DFT results

| crystal | case | method | remark | result |
|---|---|---|---|---|
| tetragonal (P42/nmc) Hf0.5Zr0.5O2 with Si on 6.25% of the cation sites | clamped to the polar phase's (001) plane at +2% biaxial strain, in its own lowest orientation, one quasi-random Hf15Zr15Si2O64 cell | r2SCAN+rVV10 | the tetragonal cell is distorted, and is tetragonal only on average | mean Born dynamical charge of Si 3.92 e; mean Born dynamical charge of Hf 5.16 e; mean Born dynamical charge of Zr 5.23 e; mean Born dynamical charge of O -2.56 e |
| HfO<sub>2</sub> in the tetragonal P42/nmc phase with 6.25% silicon substitution on the cation sublattice | in-plane cell vectors of the polar phase's (001) plane scaled by -2% biaxial strain, own orientation of lowest energy, one special quasi-random Hf<sub>30</sub>Si<sub>2</sub>O<sub>64</sub> cell | r2SCAN+rVV10 | the tetragonal cell is distorted, and is tetragonal only on average | mean Born dynamical charge of Si 3.90 e; mean Born dynamical charge of Hf 5.14 e; mean Born dynamical charge of O -2.53 e |